DFT results

| Compound | Space group | Case | Theory | Result |
|---|---|---|---|---|
| SnBaF6 | R-3 | Sb_{Sn} | r2SCAN with HSE06 band edges | ZPL energy for hole capture by the -1 charge state 5.47 eV; Franck–Condon shift for hole capture at charge -1 1.85 eV; mean phonon energy of the q → q + 1 hole-capture transition with q = -1 48 meV; Huang–Rhys factor S (lower bound, hole capture, q = -1) 38.6; ΔEb (classical, nonradiative hole capture, q = -1) 1.77 eV; PL peak position for radiative hole capture by the -1 charge state 3.62 eV |
| La5Si3O13(10-10) | P6_3/m | terminated by half a plane of O, with La beneath, from the bulk band edges | r2SCAN | ionization potential (IP) 2.13 eV |